{"formula": "ordered Ga₀.₅Al₁.₅NBi", "sg": "Cmm2", "xc": "HISS", "electronic density of states near the Fermi level (within about 0.2 eV) [states/eV per atom]": 0.175}
{"formula": "Rh₅Pt", "sg": "P4/mmm", "xc": "MS-PBEl", "electronic density of states near the Fermi level (within about 0.2 eV) [states/eV per atom]": 1.286}
{"formula": "MoCu₄", "sg": "I4/mmm", "xc": "HSE06", "electronic density of states near the Fermi level (within about 0.2 eV) [states/eV per atom]": 0.333}
{"formula": "TaWNiCu", "sg": "Pmmm", "xc": "mBEEF", "electronic density of states near the Fermi level (within about 0.2 eV) [states/eV per atom]": 0.721, "avg. Fermi velocity vF [10⁵ m/s]": 4.048}
{"formula": "B₃AlP₃As", "sg": "Pmm2", "xc": "PBEsol", "electronic density of states near the Fermi level (within about 0.2 eV) [states/eV per atom]": 0.098, "isotropic shear modulus μ (Hill approximation) [GPa]": 84.35, "E_VRH [GPa]": 208.4, "VRH Poisson's ratio": 0.235, "empirical-model Hv [GPa]": 12.74, "vL (polycrystal) [km s⁻¹]": 8.495}
{"formula": "CGe", "sg": "Pmm2", "xc": "r2SCAN", "remark": "doubtful", "electronic density of states near the Fermi level (within about 0.2 eV) [states/eV per atom]": 0.073}
{"formula": "TiMo₂RuN₂", "sg": "Imm2", "xc": "HSE06", "electronic density of states near the Fermi level (within about 0.2 eV) [states/eV per atom]": 0.274}
{"formula": "BaPd₂Sn₂", "sg": "C2/m", "xc": "HSE06", "electronic density of states near the Fermi level (within about 0.2 eV) [states/eV per atom]": 0.444}
{"formula": "Cu₂AgZn", "sg": "P4mm", "xc": "WC", "electronic density of states near the Fermi level (within about 0.2 eV) [states/eV per atom]": 0.293, "avg. Fermi velocity vF [10⁵ m/s]": 10.50}
{"formula": "MoRuHg", "sg": "I4mm", "xc": "optB88-vdW", "electronic density of states near the Fermi level (within about 0.2 eV) [states/eV per atom]": 0.787, "avg. Fermi velocity vF [10⁵ m/s]": 3.864}
{"formula": "NbAuAl₂", "sg": "P4/mmm", "case": "(100) in-plane biaxial strain of +2%", "xc": "r²SCAN+SOC", "electronic density of states near the Fermi level (within about 0.2 eV) [states/eV per atom]": 0.328, "avg. Fermi velocity vF [10⁵ m/s]": 4.803, "strain energy [meV atom⁻¹]": 8.719, "average in-plane normal stress (+ tensile, − compressive) [GPa]": 4.273}
{"formula": "Pd₃SnSe₅", "sg": "R3", "xc": "r2SCAN", "electronic density of states near the Fermi level (within about 0.2 eV) [states/eV per atom]": 0.391, "isotropic shear modulus μ (Hill approximation) [GPa]": 19.49, "E_VRH [GPa]": 52.78, "C11 [GPa]": 94.55, "C12 [GPa]": 50.33, "C13 [GPa]": 44.71}